InGaZnO4 with an amorphous structure, O atom (neighbours Ga at 1.84 Å (which has 4 O), Zn at 1.99 Å (4 O), In at 2.16 Å (5 O); 2.35 Å from the defect) at an O vacancy holding one H (charge +1; as H on metal; the missing O was bonded to 1 In, 1 Ga and 2 Zn; nearest metals Zn at 2.1 Å, Ga at 2.1 Å, In at 2.1 Å, Zn at 2.3 Å and Zn at 3.3 Å) by HSE06 ΔSCF on r²SCAN geometries (remark: not checked against measurements; a learned potential made the glass; without the cell's charged background, about 0.2 eV higher per unit of positive charge) → XPS chemical shift ΔEb of the O 1s level relative to its mean in the defect-free film 0.09 eV
amorphous HfO2 on amorphous SiO2, O atom (bonded to 2 Si at 1.64 to 1.81 Å and 1 Hf at 2.21 Å; 2.2 Å from the defect's centre; 1.8 Å into the amorphous SiO2 from the interface) at interstitial H (charge -1; 0.9 Å into the amorphous SiO2 from the interface) in a stack by r²SCAN ΔSCF on HSE06 geometries (remark: atoms' shifts narrowly missed their lab check; one small model of the interface) → defect-induced shift in the O 1s binding energy of the same atom 1.33 eV
unpassivated silicon (100) in the p(2×2) tilted-dimer structure, O atom (in C5MoO5; bonded to C, and to Si of the surface) of reacted Mo(CO)6 (split into C5MoO5 (on Si) and CO (on Si)), coverage 0.85 × 10¹⁴ cm⁻² by HSE06 ΔSCF on r²SCAN+rVV10 geometries (remark: not checked against measurements; other products may be lower) → core-level O 1s binding-energy shift (relative to O bonded to C in gaseous hexacarbonylmolybdenum) -1.20 eV
α-quartz SiO2 [P3_221, no. 154], hydrogen–hydrogen complex (H_i–H_i), charge 0, atom: O with 2 Si at 1.60 to 1.62 Å, 2.2 Å from the defect by HSE06 ΔSCF on r²SCAN geometries (remark: such values missed their lab check) → O 1s binding energy shift with respect to the pristine bulk -0.09 eV
amorphous oxide with a metal composition of In:Ga:Zn = 1:1:4, O atom (of a hydroxyl; neighbours Ga at 1.89 Å (which has 4 O), Zn at 2.05 Å (3 O), Zn at 2.26 Å (5 O); H at 0.976 Å; 0.98 Å from the defect) at interstitial H (charge -1; as a hydroxyl; nearest metals Zn at 2.4 Å, Zn at 2.5 Å, Ga at 2.5 Å, Ga at 2.8 Å and In at 3.2 Å) by r²SCAN ΔSCF (remark: a learned potential made the glass; it may ionize in a larger cell; metals trap two of the electrons, and in HSE06 such forms are almost never as stable as charge +1; includes a lasting rearrangement of the glass; without the cell's charged background, about 0.2 eV higher per unit of positive charge) → XPS chemical shift ΔEb of the O 1s level relative to its mean in the defect-free film 1.49 eV
amorphous In-Zn-O with In:Zn = 1:2, O atom (neighbours Zn at 1.91 Å (which has 4 O), Zn at 1.96 Å (4 O), Zn at 2.00 Å (4 O), In at 2.18 Å (5 O)), melt-quench model no. 1, without defects by r²SCAN ΔSCF (remark: not checked against measurements; a learned potential made the glass) → XPS chemical shift ΔEb of the O 1s level relative to its mean in the defect-free film -0.10 eV
(OH + H)/GaAs(110) (one Ga-OH bond per top Ga, one As-H bond per top As), O atom (in ClMoO2; bonded to Mo; one of 2 alike) of the adsorbed product of the step O-H* + MoO2Cl2 → O-MoO2Cl* + HCl, coverage 0.74 × 10¹⁴ cm⁻² by HSE06 ΔSCF on r²SCAN+rVV10 geometries (remark: not checked against measurements; the surface is metastable, as it has a lower form; the product may have lower forms; less sure, as electrons probably drifted into a level that the hole pulls down) → O 1s XPS chemical shift referenced to the O atom bonded to Mo in the free MoO2Cl2 molecule -2.62 eV
amorphous In-Zn oxide (In:Zn = 5:1), hydroxyl's O at interstitial H (charge -1; with two electrons trapped on metals) by HSE06 ΔSCF on r²SCAN geometries (remark: a learned potential made the glass; without the cell's charged background, about 0.2 eV higher per unit of positive charge; most sites may ionize in a larger cell; most sites include a lasting rearrangement of the glass; most sites are probably less stable than at charge +1) → average O 1s chemical shift from the mean oxygen binding energy in the defect-free film (8 sites) 1.13 eV, lowest of 8 site-resolved oxygen 1s binding-energy shifts, with the oxygen mean in the defect-free film taken as zero 0.38 eV, XPS binding-energy shift of O 1s from the oxygen average in the defect-free film (highest value among 8 sites) 1.49 eV